First-principles data

InSb3SeTe5 in R3m | rev-vdW-DF2 (remark: doubtful: the gap is so narrow that the bands may be crossed or inverted) | calculated band gap E_g 0.0 eV
Al4P3As in I-42m, +2.4% uniaxial strain along [001] | DFT-LDA | average volume per atom 21 Å3/atom
La₃NOS₂ in C2/m, under +2.25% shear between [100] and [010] | DFT (PBEsol) (remark: without LO-TO splitting) | ω_max(Γ) 530 cm^-1
Fe₃Zn in Pm3̄m | HSE06 hybrid DFT | softest optical mode frequency at q = 0 (negative if unstable) 171.0 cm^-1
Pt₂Au₃ in R3̄m, (0001) in-plane biaxial strain of +2%, no out-of-plane cell relaxation | DFT-LDA | density of states within about 0.2 eV of the Fermi energy 0.502 states/eV per atom
Na₂TlInBr₄ in P2/m, uniaxial strain ε = -3% along [100] | DFT-LDA | ΔE vs. the undeformed cell 1.224 meV per atom | longitudinal stress in uniaxial tension (+) or compression (−) -0.436 GPa
SrCa₃Au₂Sb₂ in P4̄m2 | DFT (PBEsol) | average volume per atom 26 Å3/atom
Cd₃Zn₂Se₂Te₃ in Imm2 | HSE12+SOC | average volume per atom 30 Å3/atom
PH4Br in P4/nmm | mBEEF | calculated smallest direct gap 4.968 eV
Co₂Pd₃Pt₃ in Fmmm | HSE06 hybrid DFT | net magnetic moment μ 0.9 μB per atom
Pb₂ZnSnSe₄ in R3̄m | DFT (PBEsol) | single-crystal elastic constant C33 86.58 GPa | single-crystal elastic constant C44 27.84 GPa | ν_VRH 0.382 | polycrystalline longitudinal sound velocity 3.246 km s⁻¹ | aggregate shear-wave velocity V_S 1.418 km s⁻¹ | Debye temperature Θ_D from the average sound velocity 162.7 K
Ti4FeZn in P4/mmm | MS-PBEl | average volume per atom 15 Å3/atom
Lu₃Sc₃TaO₁₂ in R3 | optB88-vdW (remark: doubtful: it includes the strain energy of another functional's geometry) | formation energy per atom -3.7 eV per atom
CaNi₃B in P4mm | r2SCAN meta-GGA (remark: without LO-TO splitting) | ω_max(Γ) 503 cm^-1
CuZnIn₂ in P6₃/mmc | DFT (PBEsol) | incompressibility 58 GPa
Nb2CSb MAX phase in P63/mmc | r2SCAN meta-GGA (remark: without LO-TO splitting) | ω_max(Γ) 585 cm^-1